Computed values

Compound; Case; Theory; Remark; Result
the aqueous cleavage of the Si-Si bond of Si(OH)3-SiH3 (a cluster model of silicon) by OH⁻; no further explicit waters, etchant at 1 mol/L, associative path; ωB97M-V/SMD//B3LYP-D4; "this method missed its lab check; with so few waters the separated reactants lie too high, so the etchant seems too reactive"; "Gibbs energy change ΔG for forming the prereaction complex from the separated reactants at 25 °C -55.7 kJ/mol; free energy of the Si–O bond-forming transition state TS1 relative to the isolated reactants at 25 °C -2.9 kJ/mol; relative free energy ΔG of the adduct IM1 at 25 °C (separated reactants taken as zero) -39.4 kJ/mol; ΔG(separated reactants → Int2) at 25 °C, with the bond cleaved and a new substituent on the central atom -79.2 kJ/mol; TS3 free energy referenced to the free reactants (H transfer, 25 °C) -70.2 kJ/mol; Gibbs free energy of the product complex relative to the separated reactants at 25 °C -150.6 kJ/mol"
the aqueous cleavage of the Si-N bond of Si(NHSiH3)2F-NHSiH3 (a cluster model of silicon nitride) by water (helped by H2PO4⁻); 3 further explicit waters, etchant at 1 mol/L, associative path; ωB97M-V/SMD//B3LYP-D4; this method missed its lab check; "Gibbs energy change ΔG for forming the prereaction complex from the separated reactants at 25 °C 26.4 kJ/mol; free energy of the Si–O bond-forming transition state TS1 relative to the isolated reactants at 25 °C 42.5 kJ/mol; relative free energy ΔG of the adduct IM1 at 25 °C (separated reactants taken as zero) 37.2 kJ/mol; Gibbs energy ΔG of transition state 2 (transfer of hydrogen) relative to the infinitely separated reactants at 25 °C 45.0 kJ/mol; Gibbs free energy of the second intermediate (adduct) relative to the separated reactants at 25 °C 40.2 kJ/mol; TS3 free energy referenced to the free reactants (H transfer, 25 °C) 47.2 kJ/mol"
Si–H bond-breaking reaction of the model silicon cluster Si(SiH3)3-H with NH2O⁻ in water; associative attack at 1 molar etchant, with 3 more water molecules included explicitly; ωB97M-V/C-PCM//B3LYP-D4; this method missed its lab check; "Gibbs energy change ΔG for forming the prereaction complex from the separated reactants at 25 °C 28.1 kJ/mol; free energy of the Si–O bond-forming transition state TS1 relative to the isolated reactants at 25 °C 29.3 kJ/mol; G(adduct intermediate) − G(separated reactants) at 25 °C 7.4 kJ/mol; Gibbs energy change from the separated reactants to transition state 2 (Si–H bond scission accompanied by hydrogen transfer) at 25 °C 75.4 kJ/mol; Gibbs free energy of the product complex relative to the separated reactants at 25 °C -45.7 kJ/mol"
aqueous reaction in which ethaneperoxoic acid oxidizes Ge(OH)3-H at its Ge–H bond; extra explicit H2O: 3, etchant: 1 mol/L, reaction type: multistep oxidation; ωB97M-V/SMD//B3LYP-D4; this method missed its lab check; "Gibbs energy change ΔG for forming the prereaction complex from the separated reactants at 25 °C 20.3 kJ/mol; ΔG‡(TS1) relative to separated reactants (Ge–O formation + 2 H transfers, 25 °C) 64.7 kJ/mol; G(adduct intermediate) − G(separated reactants) at 25 °C 48.7 kJ/mol; Gibbs free energy of the product complex relative to the separated reactants at 25 °C -362.9 kJ/mol"
aqueous cleavage of the Ti-N bond of Ti(NH2)3-NHTi(NH2)3 (a cluster model of a nitrogen-rich nitride of Ti) by HF with H3O⁺; 1 M pre-complexed etchant, +3 explicit H2O, new metal-ligand bond forms first; r2SCAN-D4/SMD//B3LYP-D4; "this method missed its lab check; includes the metal's uptake of water; the metal may hold too few waters; forms with a further bridge, which can be much lower, were left out"; "Gibbs energy change ΔG for forming the prereaction complex from the separated reactants at 25 °C -523.3 kJ/mol; free energy of the Ti–F bond-forming transition state TS1 relative to the isolated reactants at 25 °C -486.1 kJ/mol; G(first intermediate) − G(separated reactants) at 25 °C (intermediate with the bond intact and a new non-water group on the metal) -561.5 kJ/mol; G(TS2, 2 H transfers) − G(separated reactants) at 25 °C -463.1 kJ/mol; Gibbs free energy of the second intermediate (bond intact, new non-water ligand on the metal) relative to the separated reactants at 25 °C -499.0 kJ/mol; Gibbs free energy of the product complex relative to the separated reactants at 25 °C -603.6 kJ/mol"
aqueous cleavage of the Si-N bond of Si(NH2)3-NH2 (a cluster model of silicon nitride) by HO2⁻ (keeping its O-O bond); associative attack at 1 molar etchant, with 3 more water molecules included explicitly; PBE0-D3(BJ)/SMD//B3LYP-D4; this method missed its lab check; "Gibbs energy change ΔG for forming the prereaction complex from the separated reactants at 25 °C 10.0 kJ/mol; free energy of the Si–O bond-forming transition state TS1 relative to the isolated reactants at 25 °C 48.8 kJ/mol; relative free energy ΔG of the adduct IM1 at 25 °C (separated reactants taken as zero) 33.9 kJ/mol; Gibbs free energy of the second intermediate (adduct) relative to the separated reactants at 25 °C 11.6 kJ/mol; G(INT3, adduct) − G(separated reactants) at 25 °C 15.8 kJ/mol; G(TS3, Si-N breaking) − ΣG(isolated reactants) at 25 °C 21.6 kJ/mol"
aqueous wet-etch step in which water, with help from H3PO4, breaks the Si-O bond of the low-k OSG model Si(OSiH3)(CH3)2-OSiH3; 1 M etchant, +3 explicit H2O, direct reaction, no adduct formed; PBE0-D3(BJ)/SMD//B3LYP-D4; this method missed its lab check; "Gibbs energy change ΔG for forming the prereaction complex from the separated reactants at 25 °C 21.5 kJ/mol; relative free energy of the TS (Si-O formation, Si-O cleavage and 4 H transfers, separated reactants = 0, 25 °C) 102.5 kJ/mol; Gibbs free energy of the product complex relative to the separated reactants at 25 °C 34.1 kJ/mol"
Si–O bond cleavage in Si(OH)F2-OSiH3 (a cluster model of SiO2) by F⁻ in aqueous solution; associative attack at 1 molar etchant, with 6 more water molecules included explicitly; r2SCAN-D4/SMD//B3LYP-D4; this method missed its lab check; "Gibbs energy change ΔG for forming the prereaction complex from the separated reactants at 25 °C 1.0 kJ/mol; relative free energy ΔG of the adduct IM1 at 25 °C (separated reactants taken as zero) -18.2 kJ/mol; ΔG‡(TS2) with respect to the separated reactants for Si–O bond formation at 25 °C 8.5 kJ/mol; Gibbs free energy of the second intermediate (adduct) relative to the separated reactants at 25 °C -4.4 kJ/mol; G(INT3, adduct) − G(separated reactants) at 25 °C 23.1 kJ/mol; ΔG_IM4 relative to the sum of the isolated reactants (adduct, T = 25 °C) 14.3 kJ/mol"
the aqueous cleavage of the Si-O bond of SiH(OSiH3)2-OSiH3 (a cluster model of hydrogen silsesquioxane) by HF2⁻; 3 further explicit waters, etchant at 1 mol/L; LC-ωPBE-D3(BJ)/SMD//B3LYP-D4; this method missed its lab check; "Gibbs energy change ΔG for forming the prereaction complex from the separated reactants at 25 °C 43.8 kJ/mol; Gibbs free energy of the product complex relative to the separated reactants at 25 °C 22.3 kJ/mol"
aqueous cleavage of the Si-O bond of Si(CH3)-O at a corner of the cage Si4O6, whose other corners bear H (a cluster model of a low-k organosilicate) by water; neat H₂O, direct path not via an adduct, 3 added explicit H₂O; r2SCAN-D4/SMD//B3LYP-D4; this method missed its lab check; "Gibbs energy change ΔG for forming the prereaction complex from the separated reactants at 25 °C 24.1 kJ/mol; relative free energy of the TS (Si-O formation, Si-O cleavage and 4 H transfers, separated reactants = 0, 25 °C) 70.0 kJ/mol; Gibbs free energy of the product complex relative to the separated reactants at 25 °C -55.2 kJ/mol"
aqueous cleavage of the B-O bond of [B(OH)2F-OSiH3]⁻ (a cluster model of borosilicate glass) by water; 3 further explicit waters, in pure water, dissociative path; PBE0-D3(BJ)/SMD//B3LYP-D4; this method missed its lab check; "Gibbs energy change ΔG for forming the prereaction complex from the separated reactants at 25 °C 6.4 kJ/mol; Gibbs energy of the first transition state relative to the separated reactants (B-O breaks, 25 °C) 58.7 kJ/mol; ΔG(intermediate) vs. separated reactants (bond broken, site left vacant, 25 °C) 27.6 kJ/mol; ΔG‡(TS2) with respect to the separated reactants for B–O bond formation at 25 °C 53.4 kJ/mol; Gibbs free energy of the product complex relative to the separated reactants at 25 °C 15.3 kJ/mol"
breaking of the Si-N bond by F⁻(aq) in silicon nitride modeled as the cluster SiF3-NHSiH3; associative attack at 1 molar etchant, with 3 more water molecules included explicitly; PBE0-D3(BJ)/SMD//B3LYP-D4; this method missed its lab check; "Gibbs energy change ΔG for forming the prereaction complex from the separated reactants at 25 °C 20.4 kJ/mol; relative free energy ΔG of the adduct IM1 at 25 °C (separated reactants taken as zero) -26.8 kJ/mol; ΔG‡(TS2) with respect to the separated reactants for Si–O bond formation at 25 °C 11.9 kJ/mol; Gibbs free energy of the second intermediate (adduct) relative to the separated reactants at 25 °C 8.9 kJ/mol; G_rel of the 3rd TS (2 H transfers, T = 25 °C, separated reactants as reference) 18.3 kJ/mol; G(INT3, adduct) − G(separated reactants) at 25 °C -41.5 kJ/mol"
Al–N bond cleavage in Al(OH)2(H2O)-NHAl(OH)2(H2O) (a cluster model of AlN) by F⁻ in aqueous solution; microsolvated by 3 extra waters, 1 mol/L etchant, metal binds the entering ligand first; LC-ωPBE-D3(BJ)/SMD//B3LYP-D4; "this method missed its lab check; includes the metal's uptake of water; the metal may hold too few waters; forms with a further bridge, which can be much lower, were left out"; "Gibbs energy change ΔG for forming the prereaction complex from the separated reactants at 25 °C 3.6 kJ/mol; ΔG‡(TS1) relative to separated reactants (Al–F formation + 2 H transfers, 25 °C) 35.3 kJ/mol; Gibbs free energy change from the separated reactants to the bond-intact intermediate bearing a new non-water ligand on the metal center at 25 °C -25.6 kJ/mol; ΔG of TS2 vs. separated reactants (Al–N cleavage, 25 °C) 30.5 kJ/mol; Gibbs free energy of the product complex relative to the separated reactants at 25 °C -57.8 kJ/mol"
breaking of the In-N bond in [In(OH)3-NH2]⁻ (a model cluster for InN under alkaline conditions) by HF in aqueous solution; microsolvated by 3 extra waters, 1 mol/L etchant, metal binds the entering ligand first; LC-ωPBE-D3(BJ)/SMD//B3LYP-D4; "this method missed its lab check; includes the metal's uptake of water; the metal may hold too few waters"; "Gibbs energy change ΔG for forming the prereaction complex from the separated reactants at 25 °C -87.2 kJ/mol; free energy of the In–F bond-forming transition state TS1 relative to the isolated reactants at 25 °C -61.9 kJ/mol; Gibbs free energy change from the separated reactants to the bond-intact intermediate bearing a new non-water ligand on the metal center at 25 °C -100.8 kJ/mol; ΔG of TS2 vs. separated reactants (In–N cleavage, 25 °C) -61.0 kJ/mol; Gibbs free energy of the product complex relative to the separated reactants at 25 °C -65.0 kJ/mol"
the aqueous cleavage of the Si-O bond of Si(CH3)2(OH)-OSiH3 (a cluster model of a low-k organosilicate) by F⁻; 3 further explicit waters, etchant at 1 mol/L, associative path; ωB97M-V/SMD//B3LYP-D4; this method missed its lab check; "Gibbs energy change ΔG for forming the prereaction complex from the separated reactants at 25 °C 27.1 kJ/mol; free energy of the Si–F bond-forming transition state TS1 relative to the isolated reactants at 25 °C 66.9 kJ/mol; G(adduct intermediate) − G(separated reactants) at 25 °C 62.4 kJ/mol; ΔG of TS2 vs. separated reactants (Si–O cleavage, 25 °C) 77.4 kJ/mol; Gibbs free energy of the product complex relative to the separated reactants at 25 °C 39.0 kJ/mol"
Si(CH3)2(OH)–OSiH3 + HF·H3O⁺ (aqueous Si–O cleavage, low-k OSG cluster model); adduct-free direct pathway, 1 M etchant as a preformed complex, 3 added explicit waters; PBE0-D3(BJ)/SMD//B3LYP-D4; this method missed its lab check; "Gibbs energy change ΔG for forming the prereaction complex from the separated reactants at 25 °C 18.0 kJ/mol; free-energy barrier from the separated reactants at 25 °C for forming Si–F and breaking Si–O with 3 H transfers 86.2 kJ/mol; Gibbs free energy of the product complex relative to the separated reactants at 25 °C 10.5 kJ/mol"